Simulation summary

Calculations on Au₃CuIn(001) (space group P2₁/c) (4.2 Å thick film) with r2SCAN+SOC yield an electron work function of 4.7 eV.